Calculated properties

densified amorphous SiO2, one triplet O2 molecule, at one cell's lowest site, centred 2.47 Å from the nearest atom of the undisturbed glass, closest contact O to O 2.65 Å, at rest | r2SCAN+rVV10 (remark: the glass is a bond-switching model; the search can miss sites where the gas takes an electron or reacts) | harmonic wavenumber of the guest with the glass held still (highest mode) 1630 cm-1 | harmonic wavenumber of the guest with the glass held still (2nd highest mode) 220 cm-1 | harmonic wavenumber of the guest with the glass held still (3rd highest mode) 190 cm-1 | harmonic wavenumber of the guest with the glass held still (4th highest mode) 140 cm-1 | harmonic wavenumber of the guest with the glass held still (5th highest mode) 90 cm-1 | harmonic wavenumber of the guest with the glass held still (6th highest mode) 50 cm-1